DFT results

In3CuSr (I4mm, No. 107), lanthanum substituting for strontium, 1 out of 5 by DFT-PBEsol → substitution energy -0.38 eV
Y4SiGeS2 (I-4m2), (100) surface, 11.3 Å film by optB88-vdW → theoretical band gap 0.00 eV
LaAuIn (Pnma) by PET-OMAD-S (machine-learned potential) → bulk modulus 75 GPa
BiSb2GaTe6 (Cm, No. 8), ultrathin sheet, number of layers: 2 by PBEsol+D3(BJ) → electron affinity 4.41 eV
Zr3GeO8 (I-42m, No. 121), beryllium substituting for germanium, 1 out of 4 by MS0 → net spin moment of the cell 2 μB, largest spin moment on one atom 0.418 μB
Li2CN2 (I4/mmm), (100) surface, 3.7 Å film by PBE0@PBE → electron affinity 0.90 eV
GaInPd2 (P63/mmc, No. 194), cadmium substituting for indium, 1 out of 8 by DFT-HSE06 → density of states within about 0.4 eV of the Fermi level 0.258 states/eV per atom
MoSSe (Pmmn, No. 59), ultrathin sheet, 1L by rVV10 → ionization energy 5.72 eV
triclinic IrTe2 (P-1, No. 2), antimony substituting for tellurium (site 3 of 5), 1 out of 30 by DFT-HSE06 → density of states within about 0.4 eV of the Fermi level 0.331 states/eV per atom
AuMn2N (R-3m, No. 166), (11-20) slab, thickness t = 8.6 Å by DFT (LDA) → work function 4.68 eV
γ-MnO2 (C2/m, No. 12), (001) slab, thickness t = 19.6 Å by DFT (LDA) (remark: not the ground state) → ionization energy 6.98 eV
PbMgSSe (P-6m2, No. 187), tellurium substituting for sulfur (next to 6 Mg), 1 out of 8 by DFT-HSE06 (remark: doubtful: it includes the strain energy of another functional's geometry) → substitution energy 0.83 eV
WNb3C4 (R-3m, No. 166), tantalum substituting for tungsten, 1 out of 4 by BEEF-vdW → density of states within about 0.4 eV of the Fermi level 0.382 states/eV per atom
MoRbBr6 (R-3m, No. 166) by BEEF-vdW → density of states within about 0.4 eV of the Fermi level 0.492 states/eV per atom, spin polarisation near the Fermi level 87.08 %, largest spin moment on one atom 0.950 μB
SnWS3Te (Imm2, No. 44), (010) slab, thickness t = 8.7 Å by DFT-HSE06 (remark: doubtful: this k-mesh is coarse for a metal) → electron affinity 4.41 eV
AlFe3 (P63/mmc, No. 194), (10-10) slab, thickness t = 8.8 Å by DFT-PBEsol → density of states within about 0.2 eV of the Fermi level 1.066 states/eV per atom, spin polarisation near the Fermi level -6.46 %, largest spin moment on one atom 2.286 μB